Simulation summary

Crystal  Symmetry  Method  Remark  K/G  Longitudinal sound velocity v_L [km s⁻¹]  Shear sound velocity [km s⁻¹]  Average speed of sound [km s⁻¹]  T_D [K]  Minimum lattice contribution to the thermal conductivity [W/m·K]
Au₆ZnGe₂  C2/m, no. 12  DFT (r2SCAN)  metallic, and in good metals electrons carry most of the heat  7.39  2.75  0.93  1.06  120  0.37